{"compound": "AlInPSb", "space_group": "Cc, #9", "method": "GGA-PBEsol", "theoretical minimum direct band gap [eV]": 0.938}
{"compound": "NiK2F6", "space_group": "Fm-3m, #225", "system": "(110) surface, 5.7 Å thin film", "method": "GGA-PBEsol", "theoretical minimum direct band gap [eV]": 1.821}
{"compound": "AlLiO2", "space_group": "I41/amd, #141", "system": "(110) surface, 5.5 Å thin film", "method": "LDA", "theoretical minimum direct band gap [eV]": 3.839}
{"compound": "SnCuScS3", "space_group": "Cmc21, #36", "system": "(110) surface, 10.8 Å thin film", "method": "GGA-PBEsol", "theoretical minimum direct band gap [eV]": 1.353}
{"compound": "Rb2TeCl2Br4", "space_group": "I4/m, #87", "system": "(101) surface, 18.3 Å thin film", "method": "rev-vdW-DF2", "theoretical minimum direct band gap [eV]": 2.271}
{"compound": "KO3Br", "space_group": "R3m", "system": "(11-20) surface, 5.9 Å film", "method": "LDA", "theoretical minimum direct band gap [eV]": 3.916}
{"compound": "MgI2", "space_group": "R-3m, #166", "system": "nanosheet, 3-layer stack", "method": "HSE06+D3", "theoretical minimum direct band gap [eV]": 4.891}
{"compound": "Zn2TlCsSb2", "space_group": "P-3m1, #164", "system": "(11-20) surface, 6.8 Å thin film", "method": "HISS", "theoretical minimum direct band gap [eV]": 0.995}
{"compound": "Mg2Cd2Se3Te", "space_group": "R3m", "system": "(11-20) surface, 10.8 Å film", "method": "GGA-PBEsol", "theoretical minimum direct band gap [eV]": 1.514}
{"compound": "SnCdPb3S5", "space_group": "R3m, #160", "system": "(11-20) surface, 4.1 Å thin film", "method": "GGA-PBEsol", "theoretical minimum direct band gap [eV]": 1.852}
{"compound": "Ca2AsI", "space_group": "R-3m, #166", "system": "(11-20) surface, 4.3 Å thin film", "method": "HISS+SOC", "theoretical minimum direct band gap [eV]": 2.334}
{"compound": "Zn4CdSeTe4", "space_group": "Imm2, #44", "system": "(100) surface, 8.6 Å thin film", "method": "r²SCAN", "theoretical minimum direct band gap [eV]": 2.172}
{"compound": "YAlN2", "space_group": "Pna21", "system": "(100) surface, 11.9 Å film", "method": "HSE", "theoretical minimum direct band gap [eV]": 2.254}
{"compound": "Mg2Zn3S5", "space_group": "I-4m2", "method": "LDA", "theoretical minimum direct band gap [eV]": 2.439}
{"compound": "Sr2SbBr", "space_group": "R-3m, #166", "system": "(11-20) surface, 9.5 Å thin film", "method": "GGA-PBEsol", "theoretical minimum direct band gap [eV]": 0.908}
{"compound": "GaInF6", "space_group": "R-3, #148", "system": "(11-20) surface, 10.3 Å thin film", "method": "r²SCAN", "theoretical minimum direct band gap [eV]": 4.200}
{"compound": "Bi2S2Se", "space_group": "Immm, #71", "system": "(010) surface, 8.3 Å thin film", "method": "N12-SX", "theoretical minimum direct band gap [eV]": 1.414}
{"compound": "Cs4ZnAs2", "space_group": "R-3m", "system": "(11-20) surface, 9.2 Å film", "method": "HISS+SOC", "theoretical minimum direct band gap [eV]": 0.946}
{"compound": "BiAlTe3", "space_group": "P21/m", "system": "(110) surface, 11.1 Å film", "method": "HSE", "theoretical minimum direct band gap [eV]": 1.774}
{"compound": "HgCdBeTe3", "space_group": "Cm, #8", "system": "(010) surface, 6.5 Å thin film", "method": "HISS+SOC", "theoretical minimum direct band gap [eV]": 2.373}
{"compound": "BaTeI", "space_group": "Immm, #71", "system": "(010) surface, 9.7 Å thin film", "method": "HSE12", "theoretical minimum direct band gap [eV]": 2.271}
{"compound": "GeSi2", "space_group": "I41/amd, #141", "system": "(001) surface, 12.4 Å slab, dangling bonds saturated with H", "method": "HSE12s", "theoretical minimum direct band gap [eV]": 1.547}
{"compound": "ZnSr2PAs", "space_group": "P21/m, #11", "method": "HSE", "theoretical minimum direct band gap [eV]": 1.146}
{"compound": "SrO3", "space_group": "Aea2, #41", "system": "(100) surface, 17.6 Å thin film", "method": "HSE12", "theoretical minimum direct band gap [eV]": 5.056}